Calculated properties

[GGA-PBE] tetragonal YOCl (yttrium oxide chloride) (P4/nmm, #129), (101) facet, 13.2 Å thick: valence band maximum below the vacuum level = 6.15 eV
[HSE] cubic Ag2O (Pn-3m), (111) surface, 11.1 Å film: valence band maximum below the vacuum level = 5.83 eV